Simulation summary

r2SCAN+U gives Fe2OF3 in Amm2, no. 38 (remark: without LO-TO splitting) a highest optical phonon frequency at Γ of 661 cm⁻¹. r2SCAN+U gives W3O8 in Pbam, no. 55 (remark: without LO-TO splitting) a highest optical phonon frequency at Γ of 819 cm⁻¹. r²SCAN predicts that PdCrSnO6 in P42nm (remark: without LO-TO splitting) has a highest optical phonon frequency at Γ of 759 cm⁻¹. r2SCAN+U gives Sr3MnSi2O8 in P-3m1, no. 164 (remark: has imaginary modes; without LO-TO splitting) a highest optical phonon frequency at Γ of 1033 cm⁻¹.